Simulation summary

Compound, System, Theory, Remark, Harmonic ν_max of H [cm⁻¹], net atomic charge of H from Bader analysis [e]
hydrogen–vacancy complex (one H in V_O) in low-density amorphous InGaZnO₄ with ρ = 4.75 g/cm³, "Ga–H–Zn bridge in charge state -1, Ga–H 1.57 Å, H–Zn 2.08 Å, min. H···O separation 2.43 Å", r2SCAN meta-GGA, a learned potential made the glass; this method's wavenumbers just missed their lab check, 1827, -0.42